Simulation summary

At the DFT-r2SCAN level, a (10-10) film of Zr6VGa2 (about 13 Å thick (on the ordered crystal's own axes)) shows a work function of 3.6 eV. At the DFT-PBEsol level, a film, in (001) orientation, of La3Ag2Al4 (ca. 8 Å thick, in the ordered crystal's own setting) shows a work function of 3.4 eV. At the DFT (LDA) level, the Sc5PSe4 (100) surface (I4/m, tetragonal) (d_slab = 17.0 Å) shows a work function of 3.3 eV. According to DFT-r2SCAN, the (110) surface of ScTaRuFe (F-43m) (4.4 Å film) has a work function of 4.0 eV.